Crystal & Case & Method & Remark & Result \\
\hline
amorphous InGaZnO$_{4}$ (a-InGaZnO$_{4}$) & O atom (bonded to 2 In, 1 Ga and 1 Zn; 3.34 Å from the defect) at interstitial H (charge -1; as H on metal; nearest metals Ga at 1.6 Å, Zn at 1.7 Å, In at 2.9 Å, Zn at 3.0 Å and Zn at 3.5 Å) & r2SCAN & not checked against measurements; a learned potential made the glass; usually not the lowest form at this charge; includes a lasting rearrangement of the glass; without the cell's charged background, about 0.2 eV higher per unit of positive charge; with the core hole its sign may differ & initial-state O 1s binding-energy shift (relative to its element's mean in the defect-free film) -0.02 eV; initial-state O 1s binding-energy shift (relative to the same atom without the defect) 0.01 eV \\
the gas-phase ligand exchange RuCl2(CO)3 + BH3 → RuHCl(CO)3 + BH2Cl & - & transition-state theory with Eckart tunneling on r2SCAN-D4//ωB97X-D3(BJ) & not checked against measurements; in ωB97M-V at 300 °C it's limited by collisions, so only an upper bound; overstated, as the saddle lies below the reactants & log10 of the rate constant in cm³ molecule⁻¹ s⁻¹ (100 °C, high-pressure limit) -9.2; log10 of the rate constant in cm³ molecule⁻¹ s⁻¹ (200 °C, high-pressure limit) -9.2; log10 of the rate constant in cm³ molecule⁻¹ s⁻¹ (300 °C, high-pressure limit) -9.1; log10 of the rate constant in cm³ molecule⁻¹ s⁻¹ (400 °C, high-pressure limit) -9.1 \\
hydroxylated (0001) slab of hexagonal La$_{2}$O$_{3}$ (OH coverage: 10.0 nm⁻²) & surface O atom (bonded to 4 La; 2.4 Å below the surface's top heavy atom; one of 5 alike) & r2SCAN on r2SCAN+rVV10 geometries & one of several forms of this termination; the surface is metastable, as it has a lower form; a little less sure, as it converged slowly & Bader charge of O (with the core hole, counting its charge) -0.84 e \\
Pca2₁ ZrO$_{2}$ & (101) layer biaxially strained by +3% & r2SCAN & not checked against measurements & mean static permittivity (at fixed strain) 34.9; static permittivity normal to the film (at fixed strain) 34.5; mean optical permittivity 5.01; static permittivity along the long axis a (at fixed strain) 21.7; static permittivity along b (at fixed strain) 36.4; static permittivity along the polar axis c (at fixed strain) 46.4 \\
one N atom replacing one O atom in amorphous In-Ga-Zn oxide (In:Ga:Zn atomic ratio 1:1:2) & where the host O had bonds of 1.83 Å to Ga and 1.95, 1.97 and 2.05 Å to Zn, Fermi level at the bottom of the conduction band, with respect to 1/2 N$_{2}$ and 1/2 O$_{2}$ & DD-PBE0 & a learned potential made the glass; not checked against measurements, and a related check on crystals missed; one site in one model & formation energy (charge +1) 7.04 eV; formation energy (charge -1) 3.33 eV \\
the Σ11 (332)[1-10] symmetric tilt grain boundary in bcc Ta & - & PBEsol & not checked against measurements & work of separation 4.63 J/m² \\
polar orthorhombic (Pca21) ZrO2 with Al on 6.25% of the cation sites and F on 3.12% of the anion sites & stress-free, one quasi-random Zr30Al2O62F2 cell & r2SCAN+rVV10 & - & mean static permittivity (at fixed strain) 25.4; static permittivity along the long axis a (at fixed strain) 20.8; static permittivity along b (at fixed strain) 26.7; static permittivity along the polar axis c (at fixed strain) 28.5 \\
AlMe2(OiPr) adsorbed on Si(100)-(2×1), with one F on each dimer atom & molecular adsorption, coverage 0.85 nm⁻² & RPBE-D3//r2SCAN+rVV10 & not checked against measurements; counts from the monomer, though the vapour can be largely dimers; at best metastable, as a reacted form is lower in r2SCAN+rVV10 & adsorption energy (negative if bound) -0.78 eV \\
I atom transfer from adsorbed SiI$_{4}$ to the Si-terminated CoSi$_{2}$(111) surface, leaving SiI$_{3}$* & - & harmonic transition-state theory on RPBE//rev-vdW-DF2 & the reactant is unbound in this method, so this means little & log10 of the forward rate constant in s⁻¹ (200 °C) 9.2; log10 of the forward rate constant in s⁻¹ (300 °C) 9.8; log10 of the forward rate constant in s⁻¹ (400 °C) 10.3 \\
single Ag atom on free-standing monolayer 1H-WS$_{2}$ with a single W vacancy & - & rev-vdW-DF2 on r2SCAN+rVV10 geometries & the same calculation in r2SCAN+rVV10 missed its lab check & binding energy (at its deepest site, against the free atom, positive if bound) 2.88 eV; energy relative to the free atom (at the transition state for passing through) -2.86 eV; energy relative to an adatom on the pristine sheet (at its deepest site) -2.31 eV; energy relative to an adatom on the pristine sheet (at the transition state for passing through) -2.29 eV \\
short-circuited capacitor of tetragonal P4mm KNbO$_{3}$(001) with TiC(001) electrodes & 16 cation planes thick, ending in NbO2 below and KO above, rock-salt TiC strained to fit the film, abrupt single-domain model, polarized toward the top interface, at the interface that the polarization points away from & r2SCAN+rVV10 & not checked against measurements; the electrode is strained by up to 8.1% & distance from the film's outermost cations to the electrode's first plane 2.33 Å; buckling of the electrode's first plane 0.24 Å; Bader charge of the nearer half of the electrode 0.14 e/nm²; mean Bader charge of the film's outermost O -1.25 e; greatest height of the film's O beyond its outermost cations 0.14 Å \\
HfF$_{4}$(100) slab with one more HfF$_{4}$ unit & reaction HfCl3* + F* + SiCl4(g) → HfCl4* + SiFCl3(g) at the added Hf atom (originally bonded to 6 F), surface unit cell of 1.52 nm² & rev-vdW-DF2//r2SCAN+rVV10 & not checked against measurements; a state may be metastable & reaction energy of the ligand's uptake -0.14 eV \\